Simulation summary

In-Ga-Zn oxide (amorphous, 1:3:6 metal atomic ratio), Zn atom (bonded to 4 O at 1.93 to 2.02 Å) (the higher in coupling of 2 such), defect-free, quenched sample 5
functional: HSE06 on r2SCAN geometries
remark: such values missed their lab check; a learned potential made the glass
⁶⁷Zn quadrupole coupling C_Q (eQV_zz/h): 26.8 MHz